RbLiBeTe2 [Cmme] was studied in r2SCAN+rVV10, where its E_f equals -0.95 eV/atom.
Within r2SCAN meta-GGA, Lu6RhBi2 [No. 189] is found to have an E_f of -0.67 eV/atom.
YAgIn2 [No. 63] was studied in r2SCAN meta-GGA, where its E_f equals -0.45 eV/atom.
Within HSE06+D3, AgCuCdSiTe4 [No. 82] is found to have an E_f of -0.20 eV/atom.
Within r2SCAN+U, Cu6GeO8 [No. 166] is found to have an E_f of -0.88 eV/atom.
Nb2O3 [C2/c] was studied in HSE06 hybrid DFT, where its E_f equals -2.40 eV/atom.
AgCd2InS4 [No. 121] was studied in r2SCAN+rVV10, where its E_f equals -0.67 eV/atom.
Heusler Rh2CuSn was studied in r2SCAN meta-GGA, where its E_f equals -0.37 eV/atom.